Calculated properties

Zn diffusion along the Σ5 (001) twist grain boundary in fcc Cu by DFT (PBEsol) (remark: the same calculation in r2SCAN missed its lab check) => energy change on segregation from the lowest-energy site in bulk Cu (negative if energetically favourable) -0.13 eV